Computed values

Al2CuAgSe4 (I-42m) / GW (G₀W₀@r2SCAN) / renormalisation factor Z at the valence-band maximum 0.74 / renormalisation factor Z at the conduction-band minimum 0.80
ZrCuTlSe3 (Cmcm) / GW (G₀W₀@r2SCAN) / renormalisation factor Z at the valence-band maximum 0.72 / renormalisation factor Z at the conduction-band minimum 0.74